{"formula": "RbScO2", "sg": "P63/mmc", "xc": "GW (G0W0@r2SCAN)", "calculated direct band gap [eV]": 6.070}
{"formula": "Ba2HgCu", "sg": "R3m", "xc": "MACE-MPA-0 (machine-learned potential)", "V/N [Å3/atom]": 42}
{"formula": "HfNb2Mo3", "sg": "P4/mmm", "xc": "DFT (PBEsol)", "B0 [GPa]": 207}
{"formula": "Ba2AlNbO6", "sg": "Fm-3m", "xc": "DFT (r2SCAN)", "V/N [Å3/atom]": 13}
{"formula": "In4BP5", "sg": "R3m", "xc": "DFT (r2SCAN)", "density of states within about 0.2 eV of the Fermi energy [states/eV per atom]": 0.029}
{"formula": "MgAlGaSnAs4", "sg": "I-4", "xc": "PBEsol+D3(BJ)", "remark": "without LO-TO splitting", "highest-frequency Γ mode without LO–TO splitting [cm⁻¹]": 346}
{"formula": "SrMoO4", "sg": "P21/m", "xc": "hybrid DFT (HSE06)", "avg. distance from Sr to its 9 NNs [Å]": 2.735}
{"formula": "CaYCdAg", "sg": "F-43m", "xc": "DFT (r2SCAN)", "electron-phonon interaction constant lambda": 0.365, "mean free path le of conduction electrons at room temperature [nm]": 6.733}